Formula; Symmetry; System; Theory; Remark; Result
alpha-quartz SiO2; P3_221; complex of the lithium interstitial and a silicon monovacancy (Li_i–V_Si), ground-state configuration in each charge state; DFT-HSE06; "the supercell may bias an open shell's anisotropy; it may have changed its form; not checked against measurements"; ΔE_form (+2% biaxial strain, (001) plane, q = -2, EF at VBM) -270 meV
4H-SiC; -; complex of a carbon monovacancy and silicon-site arsenic (V_C–As_Si), ground-state configuration in each charge state; DFT-HSE06; "it may have changed its form; not checked against measurements"; ΔE_form (+2% biaxial strain, (001) plane, q = -1, EF at VBM) -460 meV
α-Al2O3; R-3c; complex of oxygen-site fluorine and aluminum-site carbon (F_O–C_Al), ground-state configuration in each charge state; DFT-HSE06; "the supercell may bias an open shell's anisotropy; a charge isn't stable at this strain; not checked against measurements"; ΔE_form (+2% biaxial strain, (001) plane, q = +1, EF at VBM) 386 meV